First-principles data

Within HSE06, Ir5RhCo8 (space group C2) (remark: doubtful: it includes the strain energy of another functional's geometry) is found to have an energy of mixing from Ir3Co4 and Rh3Co4 in the Imm2 structure of -6.185 meV/atom.
Cd2Ta2O7 (space group C2/m) was studied in HSE06, where its calculated band gap equals 4.81 eV. When Cd2Ta2O7 (Fd-3m) is measured, the band gap is 3.35 eV.
Within MACE-MPA-0 (machine-learned potential), a Bi-on-Te substitution (BiTe) (next to 2 Cd and 2 Zn) in CdZn3Te4 (space group P-4m2) (site fraction 1/16) is found to have a substitution energy of 1.43 eV.
Hf2TiCrN4(100) (space group I-4m2) (thickness t = 6.6 Å) was studied in WC (remark: doubtful), where its spin polarisation near the Fermi level equals 12.07 %.
Within HSE06, a Sb-on-Se substitution (SbSe) (site 1 of 2) in Cd4SSe3 (space group Pmn21) (site fraction 1/12) (remark: doubtful: it includes the strain energy of another functional's geometry) is found to have a substitution energy of 2.58 eV.
The (10-10) surface of YRhZn (space group P-62m) (12.2 Å film) was studied in HSE06 (remark: doubtful: it includes the strain energy of another functional's geometry), where its surface energy equals 1.35 J/m².
A neutral Li-on-La antisite in LiLa2RuO6 (space group P21/c) (40-atom cell, from the pure elements) was studied in MACE-MPA-0 (machine-learned potential) (remark: not the ground state), where its defect formation energy equals 6.17 eV.
A neutral H interstitial in CdZn7S7Se (space group Pm) (32-atom cell, from the pure elements) was studied in r2SCAN, where its defect formation energy equals 2.48 eV.
Within HSE06, neutral Sb on the Se site (SbSe) (site 1 of 4) in TlSbSe2 (space group P1) (32-atom cell, chemical potentials of the pure elements) (remark: doubtful: it includes the strain energy of another functional's geometry) is found to have a defect formation energy of 1.61 eV.
Within r2SCAN, CdSnS2 (space group P63mc) is found to have a mean electron mass of 0.35 electron masses.
La4Cs4Se3STe4 (space group R3m) was studied in r2SCAN+D4, where its hole mass (harmonic mean over directions) equals 0.635 m_e and its energy of mixing from LaCsSeTe and LaCsSTe in the R3m structure equals 1.032 meV/atom.
Within r2SCAN+D3(BJ), AlSiP3(001) (space group Pnma) (thickness t = 6.1 Å) (remark: doubtful: it includes the strain energy of another functional's geometry) is found to have a surface energy of 0.68 J/m².
A Cd-on-In substitution (CdIn) in DyCu4In (space group F-43m) (site fraction 1/4) was studied in HSEsol, where its density of states within about 0.4 eV of the Fermi level equals 0.242 states/eV per atom, its spin polarisation near the Fermi level equals -5.78 %, its net spin moment of the cell equals 20.26 μB and its largest spin moment on one atom equals 5.041 μB.
Within HSE03, a Cd-on-In substitution (CdIn) in Ba2Zn4InGe3 (space group P-4m2) (site fraction 1/4) is found to have a density of states within about 0.4 eV of the Fermi level of 0.258 states/eV per atom.
Within GAM, Hf2Ta3Nb3C8 (space group C2/m) (remark: doubtful: it includes the strain energy of another functional's geometry) is found to have an energy of formation of -0.12 eV per atom.
Within r2SCAN+SOC, a neutral S self-interstitial (S_i) in Nb6InS8 (space group P3) (30-atom cell, chemical potentials of the pure elements) (remark: doubtful: it includes the strain energy of another functional's geometry) is found to have a defect formation energy of 0.51 eV.
Within HISS, In2Ga2Se3Te (space group Pm) is found to have a calculated smallest direct gap of 1.362 eV and a hole mass (harmonic mean over directions) of 0.274 m_e.
Within optB86b-vdW, Rh substituting for Au in Au3Cu (space group Pm-3m) (1 in 24) (remark: doubtful: it includes the strain energy of another functional's geometry) is found to have a substitution energy of 0.14 eV.
Within r2SCAN, a Co-on-Ni substitution (Co_Ni) in BaVNiAs2 (space group I-4m2) (site fraction 1/5) is found to have a density of states within about 0.4 eV of the Fermi level of 0.455 states/eV per atom, a spin polarisation near the Fermi level of 25.65 %, a net spin moment of the cell of 7.797 μB and a largest spin moment on one atom of 1.644 μB.
Within AM05, Cd substituting for Al in NiAs-type AlAs (space group P63/mmc) (1 in 24) is found to have a density of states within about 0.4 eV of the Fermi level of 0.268 states/eV per atom.
Hf3TiN4 (space group C2/m) was studied in LDA, where its density of states within about 0.4 eV of the Fermi level equals 0.361 states/eV per atom.
NpAsS (space group P4/nmm) was studied in LDA, where its volume equals 18.7 Å³ per atom.
A neutral missing Al atom (VAl) (site 4 of 5) in Pt3NiCuAl7 (space group Amm2) (24-atom host supercell) was studied in mBEEF, where its density of states within about 0.4 eV of the Fermi level equals 0.413 states/eV per atom.
A neutral Sb vacancy (site 2 of 2) in Cs4Sb2O5 (space group Cm) (44-atom cell, from the pure elements) was studied in TM (remark: doubtful: it includes the strain energy of another functional's geometry), where its defect formation energy equals 7.16 eV.